Simulation summary

Compound  Symmetry  Case  Method  Result
Sc-Zn-Ga compound Sc$_{3}$ZnGa$_{2}$  P4/mmm  -  HSE06  DOS near E$_{F}$ (about ±0.4 eV) 0.396 states/eV per atom
Ti$_{4}$N$_{3}$ (titanium nitride)  I4/mmm  carbon substitutional on nitrogen (site 2 of 2), 6.67% C  PBEsol  DOS near E$_{F}$ (about ±0.4 eV) 0.534 states/eV per atom
HfZrMoRh  F-43m  Ag substituting for Rh, 1 in 8  LDA  DOS near E$_{F}$ (about ±0.4 eV) 0.796 states/eV per atom
NbTi$_{2}$Se$_{6}$ (niobium titanium selenide)  C2/m  -  r2SCAN+SOC  DOS near E$_{F}$ (about ±0.4 eV) 0.441 states/eV per atom
La-Sc-Ti-Ir compound LaScTiIr$_{2}$  I$\bar{4}$m2  -  HSE06  DOS near E$_{F}$ (about ±0.4 eV) 0.729 states/eV per atom
La-Y-Os compound LaYOs$_{4}$  F$\bar{4}$3m  lutetium substitutional on yttrium, 1 in 4  HSE06  DOS near E$_{F}$ (about ±0.4 eV) 0.745 states/eV per atom
SrMg3Ag2  P6/mmm  -  MS-B86bl  DOS near E$_{F}$ (about ±0.4 eV) 0.499 states/eV per atom
Fe$_{6}$AlGaB (iron aluminum gallium boride)  P$\bar{6}$  -  LDA  DOS near E$_{F}$ (about ±0.4 eV) 0.770 states/eV per atom; spin polarization near E$_{F}$ -29.11 %; largest on-site spin moment 2.183 Bohr magnetons
Nb-W-Ir compound NbWIr$_{6}$  P$\bar{6}$m2  neutral iridium vacancy (site 1 of 2), 24-atom cell  SG4  DOS near E$_{F}$ (about ±0.4 eV) 0.499 states/eV per atom
LaCr$_{4}$Se$_{8}$ (lanthanum chromium selenide)  R$\bar{3}$m  -  r2SCAN  DOS near E$_{F}$ (about ±0.4 eV) 0.299 states/eV per atom; spin polarization near E$_{F}$ 78.01 %; largest on-site spin moment 3.071 Bohr magnetons
CaY$_{2}$HfP$_{4}$ (calcium yttrium hafnium phosphide)  P2/m  neutral calcium vacancy, 32-atom cell  HSE06  DOS near E$_{F}$ (about ±0.4 eV) 0.230 states/eV per atom
AlB2-type NbB$_{2}$  P6/mmm  bromine substitutional on boron, 12.5% Br  SCAN+rVV10  DOS near E$_{F}$ (about ±0.4 eV) 0.385 states/eV per atom